Calculated properties

| formula | case | functional | remark | Eq − ½(E_(q−1) + E_(q+1)) (> 0: charge state q never stable) [eV] |
|---|---|---|---|---|
| amorphous InGaZnO4 of low density (4.75 g/cm³) | O vacancy (charge +1; the missing O was bonded to 3 In; nearest metals In at 2.1 Å, In at 2.3 Å, In at 2.5 Å, Ga at 3.2 Å and Zn at 3.6 Å) | HSE06 | not checked against measurements; a learned potential made the glass; it may ionize in a larger cell | 0.17 |